Simulation summary

Fe3CoPt2 (C2/m) by DFT (PBEsol) → enthalpy of formation -0.1 eV per atom
C6H6Se6 (P21/c) by rVV10 → enthalpy of formation 0.2 eV per atom
Co2Zn2CdSn (Amm2) by DFT (PBEsol) → enthalpy of formation 0.0 eV per atom
TaTiN (P4/nmm) by DFT (PBEsol) → enthalpy of formation -0.9 eV per atom
Nb4Te5S3 (Cm) by HSE06 hybrid DFT (remark: doubtful: it includes the strain energy of another functional's geometry) → enthalpy of formation -0.8 eV per atom
TiMo3N4 (P2/m) by TPSS (remark: doubtful: it includes the strain energy of another functional's geometry) → enthalpy of formation -0.8 eV per atom
Sc5BiSiSe3S2 (Cm) by TM (remark: doubtful: it includes the strain energy of another functional's geometry) → enthalpy of formation -1.4 eV per atom
ordered In0.25Ga0.75P0.5As0.5 (Cm) by r2SCAN meta-GGA → enthalpy of formation -0.4 eV per atom
W2Ag (Fmmm) by r2SCAN meta-GGA → enthalpy of formation 0.5 eV per atom
CaCu4P2 (P42/mnm) by PET-MAD-S 1.6 (machine-learned potential) → enthalpy of formation -0.5 eV per atom
TaPt2 (Immm) by AM05 (remark: doubtful: it includes the strain energy of another functional's geometry) → enthalpy of formation -0.8 eV per atom
Sr2OSe (P4/nmm) by SevenNet-0 (machine-learned potential) → enthalpy of formation -2.3 eV per atom
NbWZr2S8 (P3m1) by r²SCAN-L (remark: doubtful: it includes the strain energy of another functional's geometry) → enthalpy of formation -1.2 eV per atom
W3NbSi8 (Cmmm) by DFT (PBEsol) → enthalpy of formation -0.5 eV per atom
Sr3Zn6Sn3PbGe2 (Fmm2) by vdW-DF3-opt1 (remark: doubtful: it includes the strain energy of another functional's geometry) → enthalpy of formation -0.3 eV per atom
W2HfS5Te (Cm) by PET-MAD-S 1.6+D3(BJ) (machine-learned potential) → enthalpy of formation -1.1 eV per atom
Pb2MgSn2Se5 (R-3m) by PET-OMat-S (machine-learned potential) → enthalpy of formation -0.6 eV per atom
NaAgIn2Se4 (Ama2) by MS0 (remark: doubtful: it includes the strain energy of another functional's geometry) → enthalpy of formation -0.6 eV per atom
Zr3TiC2Ge2 (P3m1) by SOGGA11 → enthalpy of formation -1.0 eV per atom
Sr2PdH4 (I4/mmm) by RPA@r²SCAN → enthalpy of formation -0.6 eV per atom
FePt3Ni3 (R3m) by PET-OMat-S (machine-learned potential) → enthalpy of formation 0.0 eV per atom
Al3SbAs2 (P-3m1), P-3m1 order with 17% unlike pairs by r2SCAN meta-GGA → enthalpy of formation -0.2 eV per atom
C10H6Br2AuI4N2 (P-1) by HSE06+D3(BJ) → enthalpy of formation 0.0 eV per atom
CaLaCo2Si4 (Amm2) by r²SCAN+rVV10 → enthalpy of formation -0.6 eV per atom